DFT results

| crystal | space group | system | method | remark | result |
|---|---|---|---|---|---|
| Cu6La2Sr | P6/mmm | - | DFT (r2SCAN) | - | density ρ 6.54 g/cm3; energy relative to competing phases 28 meV per atom; cohesive energy (E_coh) 3.80 eV atom⁻¹; DOS at E_F 0.61 per eV per atom |
| Gd4As3 | I-43d | - | r2SCAN+rVV10 | - | site magnetic moment (max.) 7.30 μ_B; magnetisation μ_0M 2.13 T; modulus of the electron spin polarization P(E_F) 22 %; energy of the lowest non-ferromagnetic order relative to the ferromagnetic state 81 meV per magnetic atom |
| MoBa2N3 | Cmce | - | DFT (r2SCAN) | - | volume 19.7 A^3/atom |
| Ti3P | Cmcm | - | DFT (r2SCAN) | - | volume 15.5 A^3/atom |
| (100)-oriented ZnYAsO surface | P4/nmm | against: water | r2SCAN+rVV10 | - | ionisation potential from a semi-local functional 4.09 eV; E_vac − E_CBM (semilocal DFT) 2.48 eV |
| BiAu2Er5 | I4/mcm | - | r2SCAN+rVV10 | - | elongation ratio of the Wulff shape 1; flatness of the Wulff polyhedron 1.18; largest {hkl} Wulff area fraction 16 %; average surface energy of the equilibrium crystal shape 1.31 J/m2; energy of formation of a 5 nm nanocrystal -0.566 eV atom⁻¹; sphericity (Wulff construction) 0.97 |
| TiVRe2 | Fm-3m | (311) surface | DFT (r2SCAN) | - | surface formation energy 3.55 J/m2 |
| Ta5Ge3 | I4/mcm | S interstitial | DFT (r2SCAN) | - | V(host + one S atom) − V(host) 19.1 Å3; change in total magnetic moment of the cell on adding one S atom 0.00 μ_B |
| Fe2Co | I4/mmm | - | DFT (r2SCAN) | - | ΔH_f -0.17 eV atom⁻¹ |
| ordered Mg0.25Zn0.75Te | I-42m | - | DFT (r2SCAN) | - | bulk elastic modulus 46 GPa |
| (001)-oriented anti-Ruddlesden-Popper Ca4Sb2O surface | - | - | DFT (r2SCAN) | - | E_vac − E_CBM (semilocal DFT) 2.71 eV; ionisation potential from a semi-local functional 3.99 eV |
| Ni3CoGe8 | Pm-3m | - | DFT (r2SCAN) | - | volume 15.1 A^3/atom |
| WCd3Hg8Te8S4 | Cm | - | hybrid DFT (HSE06) | - | calculated band gap 0.00 eV |
| (101)-oriented TiGa24Ge5O48 surface | P2/m | - | DFT (r2SCAN) | - | ionization energy 8.13 eV |
| (010)-oriented Pd13B2 surface | P-1 | - | RPBE | - | vacuum work function 4.50 eV |
| ReNb4 | R-3m | - | DFT (r2SCAN) | - | magnetization M 0.00 μ_B/atom |
| Ca2Ni3O8 | C2/m | - | r2SCAN+rVV10 | - | G 60 GPa; E 159 GPa |
| (11-20)-oriented AlB2-type GdSi2 surface | - | - | DFT (r2SCAN) | - | r2SCAN E_ads(H2, molecular) -0.17 eV |
| MnCu8Sr7O16 | I-4m2 | - | r2SCAN+U | - | density ρ 5.76 g/cm3; energy relative to competing phases 80 meV per atom |
| La2Bi4O9 | P21/c | - | DFT (r2SCAN) | without LO-TO splitting | highest Γ-point phonon frequency 600 cm-1 |
| wurtzite GaAs | P63mc | - | hybrid DFT (HSE06) | - | valence-band N_v*K* at the HSE06 level 0.8; smallest eigenvalue of the HSE06 hole effective mass tensor 0.30 m0; HSE06 hole effective mass along the heaviest direction 0.83 m0; min[E_VB1(k) − E_VB2(k)] for the top two valence bands near the VBM (HSE06) 0.10 eV; assured HSE06 complexity factor for holes 0.8; assured HSE06 hole DOS effective mass 0.33 m0 |
| Al3Zr2C4 | P63/mmc | - | DFT (PBEsol) | - | ΔH_f -0.51 eV atom⁻¹ |
| olivine-type Cd2GeO4 | - | - | DFT (r2SCAN) | - | bulk elastic modulus 116 GPa |
| RuLa3Ge3 | C2/m | - | DFT (r2SCAN) | - | volume 24.7 A^3/atom |